When an O vacancy in amorphous Ga2O3 is calculated with HISS + transition-state theory with r2SCAN prefactors (remark: a learned potential made the glass; not checked against measurements), the standard deviation among samples of the activation energy of the defect diffusivity D, charge +2, 100 to 400 °C is 0.28 eV.
When the reaction SiHCl3(g) → SiHCl2* + Cl* (dissociative adsorption; SiHCl2 goes to the C atom and Cl to the Si atom) at the two atoms of one dimer (bare Si and bare C) on H/Si(001)-(2×1), H-covered everywhere but the reaction site (slab model with a 2.36 nm² lateral cell) is calculated with transition-state theory on HSE06-D3(BJ)//r2SCAN+rVV10 (remark: r2SCAN+rVV10 missed its lab check on barriers), the log10(k/s⁻¹) from the adsorbed state at 800 °C is 11.4 and the log10(k/s⁻¹) from the adsorbed state at 1000 °C is 11.4.
We ran HSE06-D3(BJ)//r2SCAN+rVV10 on MoF6 adsorbed on amorphous Si₃N₄ with 4.3×10¹⁴ cm⁻² NH₂ and 4.3×10¹⁴ cm⁻² NH (1.16 nm² of surface per supercell) (remark: not checked against measurements; one patch of a glass that a learned potential made; the slab has a lower form) and found that its adsorption energy for molecular (undissociated) adsorption, negative if favorable is -1.15 eV.
When a C dangling bond back-bonded to three Si atoms near the Al₂O₃/4H-SiC(0001) interface (1.0 Å into the 4H-SiC from its (0001̄) carbon-face interface with Al₂O₃ (interface 2)) is calculated with DFT-r2SCAN (remark: one site in one model; the same calculation in HSE06 failed its lab check), the defect level (0/-1) above E_V of 4H-SiC is 1.02 eV.
We ran r2SCAN-D4//ωB97X-D3(BJ) on the gas-phase ligand exchange Al(CH3CH(CH3)O)(CH3)2 + Si2H6 → AlH(CH3)2 + CH3CH(CH3)OSiH2SiH3 (remark: not checked against measurements) and found that its enthalpy of reaction at 298 K is 65.9 kJ mol⁻¹.
When CH₃CH₂CHC(a) → CH₃CHCHC(a) + H(a) on CoSi(100)-Co/Si is calculated with harmonic transition-state theory on RPBE//rev-vdW-DF2, the log10 k_f(200 °C) in s⁻¹ is 5.7, the log10 k_f(300 °C) in s⁻¹ is 6.9, the log10 k_f(400 °C) in s⁻¹ is 7.7 and the log10 k_b (s⁻¹ per site, unit coverages) at 300 °C is 9.1.
We ran DFT-r2SCAN on an In atom (bonded to 6 O; 3.53 Å from the defect) at an O vacancy (charge 0; the missing O was bonded to 1 In, 1 Ga and 2 Zn; nearest metals Zn at 1.7 Å, Zn at 1.7 Å, Ga at 1.7 Å, In at 2.4 Å and In at 3.4 Å) in a-InGaZnO₄ obtained at a quenching rate of 270 K ps⁻¹ (remark: not checked against measurements; a learned potential made the glass; includes a lasting rearrangement of the glass; with the core hole its sign may differ) and found that its initial-state In 1s core-level binding energy shift relative to the In average in the defect-free film is -0.36 eV and its initial-state chemical shift of the In 1s XPS binding energy from the same atom's defect-free value is -0.23 eV.
We ran RPBE on the Σ17 (223)[1-10] symmetric tilt grain boundary in fluorite CoSi2 (remark: not checked against measurements; may include another fault beside the boundary; a lower structure may exist; may depend on the cell's size; the boundary is a wide layer) and found that its grain-boundary energy, γ_GB is 1.059 J/m^2.
When the reaction Ru(EtCp)2* → Ru(EtCp)* + (EtCp)* on Ru(0001) precovered with 0.6 (EtCp) per nm² (slab area 1.59 × 10⁻¹⁴ cm² per cell) is calculated with harmonic transition-state theory on RPBE//rev-vdW-DF2 (remark: DFT didn't follow the whole path; may be too fast, as any rise to the separated fragments isn't counted; the reactant is unbound in this method, so this means little), the log10 k_f(200 °C) in s⁻¹ is -5.9, the log10 k_f(300 °C) in s⁻¹ is -2.6 and the log10 k_f(400 °C) in s⁻¹ is -0.3.
We ran DFT-HSE06 on the Mo interstitial in ferroelectric LiTaO₃ (remark: a lower state may be missing; the guest may have taken a host atom's site; this method missed its lab check on levels) and found that its emission FWHM at room temperature for electron capture in charge state +5 is 0.74 eV.
We ran HSE06-D3(BJ)//r2SCAN+rVV10 on the reaction O-H* + MoO2Cl2 → O-MoO2Cl* + HCl at a full inhibitor layer of 3-hexyne (bound by hexyne + H* → C6H11*; 2.7 per nm²) on amorphous MoO3 with 4.1 OH per nm² (a model of molybdenum's native oxide) (1.46 nm² cell) (remark: not checked against measurements; from a constrained structure, not a true saddle; one patch of a glass that a learned potential made; the products lie above the transition state) and found that its TS energy relative to separated reactants is 0.35 eV and its E_TS(inhibited) − E_TS(uninhibited), each at its best site is 0.09 eV.
When a free-standing 0.56 nm diameter [111] nanowire of Rh (Fm-3m) (12 atoms per repeat, 300 K, current along the wire) is calculated with PBEsol on rescaled r2SCAN geometries (remark: not checked against measurements; a lower magnetic state may have been missed), the ballistic conductance is 3.32 G₀, the ballistic conductance per unit area is 1.04 ×10¹⁵ S/m², the ballistic conductance per area normalized to the bulk value is 0.468, the electrical conductivity normalized to the bulk value for the same constant relaxation time is 0.152 and the ratio of majority-spin to total ballistic conductance is 48 %.